Computed values

Formula, Space group, Case, Functional, Remark, Specific surface energy [J/m²]
clinopyroxene LiFeSi2O6(001), C2/c, d_slab = 9.9 Å, SevenNet-0 (machine-learned potential), not the ground state, 1.06
alpha-ruthenium tetraphosphide(010), P21/c, d_slab = 9.3 Å, GGA-PBEsol, -, 1.99
CsAcS2(11-20), R-3m, d_slab = 4.4 Å, r2SCAN meta-GGA, -, 0.50
HfSnS3Se(110), Imm2, d_slab = 5.2 Å, HSE12s, doubtful: it includes the strain energy of another functional's geometry, 0.36
Rb2PdF3Cl, Amm2, "(110) surface, 5.3 Å film", vdW-DF3-opt1, doubtful: it includes the strain energy of another functional's geometry, 0.32
K2NbCl2Br4(001), C2/m, d_slab = 5.9 Å, GGA-PBEsol, -, 0.06
VMnRuCo, F-43m, "(110) surface, 4.1 Å film", PBEsol+SOC, doubtful: it includes the strain energy of another functional's geometry, 2.66
Mg4CdTe5(11-20), R3m, d_slab = 9.1 Å, GGA-PBEsol, -, 0.34
FrKCl2(11-20), R-3m, d_slab = 7.0 Å, HSE06 hybrid DFT, -, 0.20
Ca2MgPd2(100), Immm, d_slab = 10.8 Å, HSE06 hybrid DFT, doubtful: it includes the strain energy of another functional's geometry, 0.89
MnCuGa(10-10), P-62m, d_slab = 8.1 Å, PET-OMat-S (machine-learned potential), -, 1.29
Ca2LuSbO6(11-20), R-3, d_slab = 8.6 Å, PBEsol+D3, doubtful: it includes the strain energy of another functional's geometry, 1.57
Zr4AlAs, P4/mcc, "(101) surface, 4.2 Å film", PET-OMAD-S (machine-learned potential), -, 1.70
WSb2S(110), C2/m, d_slab = 9.4 Å, r2SCAN meta-GGA, -, 0.90
Ca3Ga4Al2(010), C2/m, d_slab = 4.4 Å, HSE06 hybrid DFT, doubtful: it includes the strain energy of another functional's geometry, 0.91
Ca2RhF8(001), C2/m, d_slab = 12.7 Å, r2SCAN+D3(BJ), -, 0.61
FeGaAl, I4mm, "(100) surface, 12.1 Å film", r2SCAN meta-GGA, -, 1.86
Au8Sn(001), I4/mmm, d_slab = 8.2 Å, HSE12, doubtful: it includes the strain energy of another functional's geometry, 0.89
PtSnS, Pca21, "(100) surface, 6.1 Å film", MS0, doubtful: it includes the strain energy of another functional's geometry, 0.62
LaRuSi2(010), P21/m, d_slab = 4.1 Å, rev-vdW-DF2, doubtful: it includes the strain energy of another functional's geometry, 1.48
Nb6CN2(10-10), P-31m, d_slab = 9.2 Å, r2SCAN+SOC, doubtful: it includes the strain energy of another functional's geometry, 2.78
Sc2CrF8(110), C2/m, d_slab = 15.3 Å, PET-OMat-S (machine-learned potential), -, 0.53
double perovskite barium yttrium niobate(110), -, d_slab = 11.9 Å, r2SCAN meta-GGA, -, 1.39
Sr3Au2Sn2(001), C2/m, d_slab = 22.7 Å, r2SCAN meta-GGA, -, 0.72
LiO3, Imm2, "(010) surface, 7.5 Å film", optB88-vdW, doubtful: it includes the strain energy of another functional's geometry, 0.74
BeCd2O3, Cmc21, "(110) surface, 5.0 Å film", GGA-PBEsol, -, 1.22
CoPtCuAl5(110), P4mm, d_slab = 6.0 Å, HSE12s, doubtful: it includes the strain energy of another functional's geometry, 1.29
BaAgBi(11-20), P63/mmc, d_slab = 9.8 Å, PET-OMAD-S (machine-learned potential), -, 0.63
RbNiBr3 (rubidium nickel tribromide), P63/mmc, "(10-10) slab, d_slab = 18.8 Å", r2SCAN meta-GGA, not the ground state, 0.12
Y2Pt6Si(100), C2/m, d_slab = 9.3 Å, r2SCAN+SOC, doubtful: it includes the strain energy of another functional's geometry, 1.71
Sr2ZnAl3, Cm, "(010) surface, 4.7 Å film", GGA-PBEsol, -, 0.90
TiTaZnC(11-20), R3m, d_slab = 9.2 Å, GGA-PBEsol, -, 2.47